Calculated properties

Crystal & Space group & Case & Functional & Remark & Result \\
\hline
amorphous In-Ga-Zn oxide (In:Ga:Zn = 1:2:1) & - & O atom (bonded to 3 Ga and 1 Zn; 3.54 Å from the defect) at interstitial H (charge -1; as H on metal; nearest metals Ga at 1.7 Å, Zn at 1.7 Å, Ga at 2.5 Å, Zn at 2.7 Å and Ga at 3.0 Å) & HSE06 on r2SCAN geometries & such values missed their lab check; a learned potential made the glass; usually not the lowest form at this charge; includes a lasting rearrangement of the glass & ¹⁷O C_Q 2.75 MHz \\
monoclinic Al7GaN8 & Cm & Be replacing Al (Be_{Al}), chemically ordered alloy, 4b site, 4 N neighbors, mean bond length 1.89 Å & hybrid DFT (HSE06) & the host's gap may be too narrow; not checked against measurements & acceptor ionization energy (0/-) 0.94 eV; (0/-) defect level below the bottom of the conduction band 4.29 eV \\
monoclinic hafnium oxide & P21/c & Mo in an interstitial position (Mo_{i}), net spin moment: 0 μB for charge +6, 1 μB for charge +5 & hybrid DFT (HSE06) & an unsure charge correction; such values missed their lab check & structural relaxation energy of the q = +6 state from the atomic positions of the q = +5 state 0.87 eV; Huang–Rhys factor S for relaxation in charge state +6 from the geometry of charge state +5 21; effective vibrational quantum ħΩ at charge +6 along the generalized coordinate Q between charge states +6 and +5 33 meV; structural relaxation energy of the q = +5 state from the atomic positions of the q = +6 state 0.93 eV; Huang–Rhys factor S for relaxation in charge state +5 from the geometry of charge state +6 23; effective vibrational quantum ħΩ at charge +5 along the generalized coordinate Q between charge states +6 and +5 34 meV \\
a-SiO2 with a surface OH coverage of 4.1 per nm² & - & reaction O-H* + HfCp(NMe2)3 → O-Hf(C5H5)(NMe2)2* + HNMe2 (HfCp(NMe2)3 = (cyclopentadienyl)tris(dimethylamido)hafnium) at a full inhibitor layer of 1,3-dimethylimidazol-2-ylidene (bound by IMe + H* → C5H9N2*; 0.7 per nm²), slab cell with a surface area of 1.45 nm² & ωB97M-V//r2SCAN+rVV10 & not checked against measurements; one patch of a glass that a learned potential made; the slab has a lower form & energy of the adsorbed products relative to the separated reactants -2.30 eV \\
amorphous In-Ga-Zn oxide (In:Ga:Zn = 4:1:1) & - & O vacancy (charge +1; the missing O was bonded to 3 In and 2 Zn; nearest metals In at 2.4 Å, Zn at 2.4 Å, In at 2.5 Å, Zn at 2.5 Å and In at 2.6 Å) & HSE06 on r2SCAN geometries & not checked against measurements; a learned potential made the glass; it may ionize in a larger cell; this form is never the stable one in HSE06 & overall ESR hyperfine broadening from In, Ga and H nuclei (standard deviation σ) 409.3 mT; standard deviation of the full EPR spectrum due to In, Ga and H hyperfine splittings excluding the largest-contributing nucleus 30.6 mT; spin-density participation ratio normalised to a cell of about 170 atoms 0.040 \\
LaMg2Pd & Cmcm & r2SCAN structure, axes a < c < b & LAK & - & ballistic conductance per unit area across the (001) plane 0.313 ×10¹⁵ S/m²; ballistic conductance per unit area across the (100) plane 0.440 ×10¹⁵ S/m²; ballistic conductance per unit area across the (010) plane 0.196 ×10¹⁵ S/m²; ballistic conductance per unit area across the (110) plane 0.414 ×10¹⁵ S/m²; ballistic conductance per unit area across the (101) plane 0.419 ×10¹⁵ S/m²; ballistic conductance per unit area across the (011) plane 0.284 ×10¹⁵ S/m² \\
adsorbate layer of C2H4 on Si-terminated RhSi(011) with the MnP structure (axes c > a > b) & - & lateral cell area: 1.58 nm² & rev-vdW-DF2 & a forced packing, past saturation & WF at 6.3 per nm² 4.01 eV; layer-averaged Bader charge of the adsorbates at a surface density of 6.3 nm⁻² -0.60 e; WF at 7.6 per nm² 4.00 eV; layer-averaged Bader charge of the adsorbates at a surface density of 7.6 nm⁻² -0.57 e \\
initially clean Ru(0001) after adsorption of 7.9 N atoms per nm² & - & removal of one surface atom as Ru(g), A = 0.76 nm² per surface cell & r2SCAN+rVV10 & not checked against measurements; an upper bound & removal energy at the easiest site found, with any ligands taken from the surface 8.70 eV \\
the gas-phase insertion AlF3 + SiH2 → Al(SiH2F)F2 & - & - & r2SCAN-D4//ωB97X-D3(BJ) & - & reaction enthalpy ΔHr (298 K) -195.6 kJ/mol \\
tetragonal MoSi2 (molybdenum disilicide) & I4/mmm & isolated 0.91 nm thick (110) slab, d = 4 ML, current parallel to [1-10], T = 300 K & DFT (r2SCAN) & not checked against measurements & width-normalised Sharvin conductance GSh/W 5.38 G₀/nm; ballistic conductance normalised to cross-sectional area 0.460 ×10¹⁵ S/m²; (G_bal/A)/(G_bal/A)_bulk 4.09; conductivity ratio σ/σ_bulk assuming equal, constant relaxation times 3.33 \\
adsorbate-free CoSi2(111) cut to expose an intact Si-Co-Si sandwich layer & - & O atom (bonded to 2 O) of intact adsorbed O3, 0.91 nm⁻² coverage & r2SCAN ΔSCF on r2SCAN+rVV10 geometries & its lab check passed, but had no case like this; at best metastable, as a reacted form is lower & Fermi-referenced O 1s XPS binding energy calibrated to a single measured peak 532.09 eV \\
Al on the Si site at the (110) twin boundary in MnP-type NiSi & - & 1 solute atom per 0.68 nm² & DFT (r2SCAN) & not checked against measurements & ΔE_seg for the lowest-energy segregation site, bulk NiSi substitutional reference (negative = attractive) -0.33 eV \\
the gas-phase dissociation i-C3F7I → CF3CFICF2 + F & - & parent molecule: heptafluoro-2-iodopropane & PBE0-D3(BJ)//ωB97X-D3(BJ) & not checked against measurements & BDE at 0 K 4.96 eV \\
amorphous InGaZnO4 with 6.9 OH per nm² & - & reaction O-TaCl4* + H2O → O-TaCl3(OH)* + HCl (co-reactant's ligand exchange; following O-H* + TaCl5 → O-TaCl4* + HCl; the grafted Ta is bonded to one O and one OH of the surface), 1.16 nm² cell & rev-vdW-DF2//r2SCAN+rVV10 & not checked against measurements; one patch of a glass that a learned potential made & reaction energy from separated reactants to separated products 0.12 eV; energy of reaction from isolated reactants to adsorbed products, before any product desorbs -0.30 eV; energy of desorption of the gaseous product 0.41 eV \\
perovskite SrTiO3 with 1 La and 1 Li both substituting for Sr per 8 formula units & - & lowest arrangement found, stress-free, space group Amm2, pseudocubic axes a ≤ b ≤ c, single domain at 0 K and fixed strain & DFT-LDA & the same calculation in r2SCAN+rVV10 missed its lab check; the cell is polar, so this may be a frozen ferroelectric's response; omits the quantum motion that keeps real SrTiO3 non-polar & average total (electronic + ionic) dielectric constant 88.2; static dielectric constant ε0 in the a direction 127; total (electronic + ionic) dielectric constant along b 69.0; static k value in the c direction 69.0 \\
polar Pca2₁ phase of ZrO2 with 3.12 cat.% Gd and F on 1.56% of anion sites & - & fully relaxed, one Zr31GdO63F SQS, uniform shift-across (SA) switching path through Pbcm, O passing through the cation planes & DFT (r2SCAN) & the same calculation in r2SCAN+rVV10 missed its lab check; real films switch at far lower fields & intrinsic switching field from the maximum slope of the energy path, forward 14.3 MV/cm; intrinsic coercive field from the maximum slope of the switching path, backward 14.3 MV/cm \\